Simulation summary

Formula; Space group; Method; m_e* [m0]
Rb₂Ra₂O₃; #12; r2SCAN+D4; 0.40